Computed values

DFT-HSE06 run on InAl₂GaAsBi₃ [Pm], P = 1 GPa finished: volume = 30.4 Å³ per atom
DFT-HSE06 run on Al2BiAsTe4 [P2/m] finished: density of states within about 0.2 eV of the Fermi level = 0.345 states/eV per atom
PET-MAD-S 1.6 (machine-learned potential) run on ordered Cd₀.₇₅Zn₀.₂₅O [P-43m] finished: mean lattice thermal conductivity at 300 K = 11.14 W/(m K), mean lattice thermal conductivity at 300 K with a single isotope of each element = 11.55 W/(m K)
DFT-PBEsol run on ScAu₄Al [F-43m] finished: Poisson's ratio (Hill average) = 0.385, longitudinal speed of sound in a polycrystal = 3.787 km/s, transverse speed of sound in a polycrystal = 1.641 km/s, elastic Debye temperature = 208.7 K
DFT-r2SCAN run on PbCdSn₂Sb₄ [I-4], (001) in-plane biaxial strain of +1.6% finished: strain normal to the (001) plane = -2.575 %
SCAN run on ordered LiMgSb₀.₅P₀.₅ [P4mm] finished: volume = 21.4 Å³ per atom
optB88-vdW run on Hf₂RuPd [Fm-3m] finished: bulk modulus = 181 GPa
DFT-r2SCAN run on Sc₃IrGa₂Al₃ [P-62m] finished: volume = 17.6 Å³ per atom
r²SCAN+SOC run on BaAu₂Sn₂ [I4/mmm] finished: density of states within about 0.2 eV of the Fermi level = 0.429 states/eV per atom
vdW-DF-cx run on Ti₂RuSi₂ [C2/m] finished: volume = 14.7 Å³ per atom
DFT-HSE06 run on Hf3TiCN3 [P4/mmm], on the lattice of Hf3ZrCN3 finished: density of states within about 0.2 eV of the Fermi level = 0.274 states/eV per atom
MS0 run on RhPtZnIn [Pmmm] finished: volume = 15.2 Å³ per atom
MS-PBEl run on NbNi₂ [Immm], constrained to the NbPt₂ lattice finished: density of states within about 0.2 eV of the Fermi level = 0.935 states/eV per atom, mean Fermi velocity = 3.580 10⁵ m/s
DFT-PBEsol run on CsNaS [P-6m2] finished: bulk modulus = 21 GPa
DFT-HSE06 run on L12 PtCu₃, (001) in-plane biaxial strain of +1.2% (remark: doubtful) finished: mean Fermi velocity = 8.459 10⁵ m/s
DFT-PBEsol run on SrZrAs₂O₈ [C2/m], P = 8 GPa finished: lowest optical phonon at the zone centre (negative if imaginary) = -74.81 cm⁻¹, mean electronic relative permittivity = 3.660, long-wavelength refractive index (mean over directions) = 1.913
DFT-PBEsol run on LiZnBiF₆ [P3] finished: elastic constant C13 = 47.01 GPa, elastic constant C33 = 121.3 GPa, elastic constant C44 = 34.06 GPa, Poisson's ratio (Hill average) = 0.301, longitudinal speed of sound in a polycrystal = 3.895 km/s, transverse speed of sound in a polycrystal = 2.079 km/s
DFT-PBEsol run on AuCu₅ [P-62m] finished: formation energy = 0.00 eV per atom
DFT-PBEsol run on Sn₃Si₄C₃ [R3m], (0001) in-plane biaxial strain of +3% (remark: without LO-TO splitting) finished: highest zone-center phonon = 843 cm⁻¹
HISS run on SiGe4C [P3m1], at 6 GPa finished: volume = 17.4 Å³ per atom
DFT (LDA) run on MoSTe [R3m], (0001) plane strained biaxially by +2%, remaining dimensions unchanged finished: calculated band gap = 0.32 eV
SevenNet-0 (machine-learned potential) run on zinc-blende CdSe [F-43m], +1.5% biaxial strain in the (111) plane finished: energy relative to the unstrained cell = 2.877 meV/atom, mean in-plane stress, positive in tension = 1.011 GPa
DFT-PBEsol run on Ru3IrNi2 [P3m1] finished: density of states within about 0.2 eV of the Fermi level = 1.285 states/eV per atom, shear modulus (Hill average) = 137.4 GPa, Young's modulus (Hill average) = 358.2 GPa, elastic constant C11 = 522.5 GPa, elastic constant C12 = 211.2 GPa, elastic constant C13 = 189.4 GPa
HSE06+BSE run on H₃SBr [R3m] finished: binding energy of the lowest direct exciton = 0.770 eV, energy of the lowest bright exciton = 5.001 eV, refractive index at 589 nm with excitons = 2.163